| Compound | Symmetry | Case | Method | Strain energy [meV/atom] | Uniaxial stress (+ tensile, − compressive) [GPa] |
|---|---|---|---|---|---|
| Cs6OCl4 | R-3c | +2% uniaxial strain along [0001] | GGA-PBEsol | 1.043 | 0.445 |